Computed values

With PBEsol, we obtain for the band of the symmetric Si-Cl stretch of Cl bonded to Si (mixed with the Ge-Si stretch of Si bonded to three Cl and Ge; one mode per cell) at the reacting site after the step SiCl2(g) + Cl* → SiCl3* (at a surface Ge atom next to Si) on Cl:Si(001)-2×1 (computational cell 2.4 nm² in area) (remark: the product may have lower forms) a harmonic frequency ω of 498 cm⁻¹.

Calculations on the reaction Ir(CH₂CHCHCH₂)* + O* → Ir(CH₂CHCHCH)* + OH* on the Ir(100) surface with harmonic transition-state theory on optB88-vdW//rev-vdW-DF2 (remark: the same calculation in rev-vdW-DF2 missed its lab check on barriers) yield a log10 of the forward rate coefficient in s⁻¹ per surface site at 200 °C, for unit coverages of the reactants of 2.1, a log10 of the forward rate coefficient in s⁻¹ per surface site at 300 °C, for unit coverages of the reactants of 4.0, a log10 of the forward rate coefficient in s⁻¹ per surface site at 400 °C, for unit coverages of the reactants of 5.3 and a log10 of the reverse rate coefficient in s⁻¹ per surface site at 300 °C, for unit coverages of the reacting species of 3.3.

With RPBE//rev-vdW-DF2, we obtain for the reaction CH₂C(O)CHCC* + O* → CHC(O)CHCC* + OH* on the Rh(100) surface (remark: not checked against measurements) a reaction energy with each species adsorbed separately of 0.27 eV.

Calculations on iPrOH adsorbed on chlorinated rutile TiO2(110), with 2.6 terminal Cl and 2.6 bridging Cl per nm² (not dissociated, surface concentration 0.87E14 cm-2) with r2SCAN+rVV10 yield a net charge of the adsorbed species by Bader partitioning of 0.09 e and an adsorbate-induced shift of the vacuum level of -0.69 eV.

With r2SCAN+rVV10, we obtain for the ligand transfer F* + Al(CH3)3 → CH3* + AlF(CH3)2, which hands CH3 to the added Zn atom (originally bonded to 5 F) on ZnF₂(110) with a single ZnF₂ unit added (periodic surface cell, 1.65 nm² in area) (remark: a surface atom is also pulled from its site) a new C–Zn bond length in the product of 1.91 Å.

With PBEsol ΔSCF on r2SCAN+rVV10 geometries, we obtain for a Si atom (in H5N2Si; bonded to 2 H and N, and to N of the surface) of the adsorbed product of the step N-SiH2Cl* + N2H4 → N-SiH2(NHNH2)* + HCl (earlier: SiH2Cl2 binds at N-H and loses Cl as HCl) on β-Si₃N₄(0001) surface with 6.0 NH₂ and 6.0 NH groups per nm² (surface concentration Γ = 0.67 nm⁻²) (remark: its lab check passed, but had no case like this; the product may have lower forms) a Si 2p3/2 binding energy (referenced to the vacuum level of the adsorbate-free surface, calibrated to one measured line) of 105.13 eV and a Si 2p3/2 core-level shift with respect to the substrate line of 0.58 eV.

With rev-vdW-DF2//r2SCAN+rVV10, we obtain for the etch step HCl(g) → Cl (on 1 In) + H (on 1 As) (HCl splitting its H-Cl bond, starting over In and As) on bare In0.5Ga0.5As(110) (1.46 nm² cell) (remark: not checked against measurements; the alloy is an ordered stand-in) an E_ads of the reactant (negative if bound) of -0.47 eV, a reaction energy from separated reactants to product of -1.01 eV and an E_product,min − E_reactants for the same dissociation, product bonding not necessarily as written of -1.10 eV.

Calculations on an O atom (bonded to 1 In and 3 Zn; 3.17 Å from the defect) at interstitial H (charge -1; as H on metal; nearest metals Zn at 1.7 Å, Zn at 1.8 Å, Zn at 2.9 Å, Zn at 2.9 Å and In at 3.1 Å) in a-In–Ga–Zn–O with cation ratio In:Ga:Zn = 5:1:6 with r²SCAN (remark: such values missed their lab check; a learned potential made the glass; usually not the lowest form at this charge) yield a ¹⁷O quadrupole coupling C_Q (eQV_zz/h) of 2.46 MHz and a quadrupole asymmetry parameter η of 0.71.

Calculations on AlAs (space group F-43m) doped with 6.8×10²⁰ cm⁻³ S occupying 3.12% of the As sublattice (neutral dopants in a periodic supercell, undoped r2SCAN lattice parameters, without SOC) with r²SCAN (remark: the same calculation in HSE06 missed its lab check) yield a calculated host band gap change from the same number of free electrons alone (jellium countercharge, no dopant atoms) of -0.010 eV, a Drude effective mass of the pure host with as many conduction electrons on a homogeneous positive background of 0.408 m_e and an unscreened free-carrier plasma energy of the undoped crystal with as many electrons and a uniform neutralising background of 1.52 eV.

Calculations on Ir diffusing by the vacancy mechanism in PtAl₂ (Fm3̄m) (substitutional on the Al site, paired with V_Al) with RPBE on r2SCAN geometries (remark: not checked against measurements; activation energies built on it missed their lab check) yield a 3D migration barrier of 2.12 eV and an E_saddle,max (solute hops) − E_min (solute–vacancy pair) of 2.12 eV.

With G0W0@ωB97X-D3(BJ)//ωB97X-D3(BJ), we obtain for gaseous SiH2F2 (name: difluorosilane) a binding energy of occupied level 1, counted from the highest, with levels of like energy grouped of 13.2 eV, a binding energy of occupied level 2, counted from the highest, with levels of like energy grouped of 15.3 eV, a binding energy of occupied level 3, counted from the highest, with levels of like energy grouped of 15.8 eV, a binding energy of occupied level 4, counted from the highest, with levels of like energy grouped of 16.2 eV, a binding energy of occupied level 5, counted from the highest, with levels of like energy grouped of 17.3 eV and a binding energy of occupied level 6, counted from the highest, with levels of like energy grouped of 17.9 eV.

With r²SCAN, we obtain for a Zn atom (bonded to 4 O at 1.90 to 2.16 Å) in a-In-Zn-O (cation ratio In:Zn = 1:2) (pristine, quenched model 6) (remark: such values missed their lab check; a learned potential made the glass) a ⁶⁷Zn C_Q of -30.0 MHz and a quadrupole asymmetry parameter η of 0.67.

Calculations on the reaction O(surface) + H2S(g) → S(surface) + H2O(g) on bixbyite Y₂O₃(111) − 9.3 O/nm² + 9.3 S/nm² (exchange on the bare surface) (periodic surface cell, 1.94 nm² in area) with r2SCAN+rVV10 (remark: not checked against measurements; a rebuilt layer, which a real surface needn't reach) yield a mean differential reaction energy over the range from zero to this coverage of 0.17 eV and a mean differential reaction energy over the coverage step from 6.2 per nm² to this coverage of 0.36 eV.

With DD-PBE0 on HSE06 geometries, we obtain for Be on C's site next to a vacancy of C in C (Fd-3m) (charge -2, spin 1, about C3v symmetry, nucleus: C with 4 C at 1.51 to 1.55 Å, 1.51 Å from the atom with the most spin, mean of 6 alike) an isotropic HFCC for ¹³C of -5.95 MHz, a dipolar part of the ¹³C hyperfine interaction, (A∥ − A_iso)/2 of 1.04 MHz and a N↑ − N↓ in the atom's Voronoi cell of 0.004 electrons.

With r²SCAN, we obtain for Ar trapped at a vacancy of Al in CoAl (Pm-3m) (Ar next to 8 Co and 6 Al, including the vacancy's formation, Ar taken from Ar gas, removed Al referred to the pure element) (remark: not checked against measurements; run without spin, though r2SCAN would give the crystal moments) an E_sol (no ZPE) of 10.31 eV and a heat of solution with zero-point correction of 10.34 eV.

Calculations on the reaction of adsorbed Si₃H₈ with adsorbed Br to form adsorbed SiH₃SiH₂SiH₂ and HBr on the Si-terminated (210) surface of HfSi (lattice constants b < c < a) with optB88-vdW//rev-vdW-DF2 (remark: the same calculation in rev-vdW-DF2 missed its lab check; an adsorbate has partly split; close to its periodic image, so may depend on the cell's size; a much lower path may exist; the path's real top is probably higher; only an estimate, as no saddle converged) yield a ΔE‡ from the separately adsorbed reactants of 2.57 eV.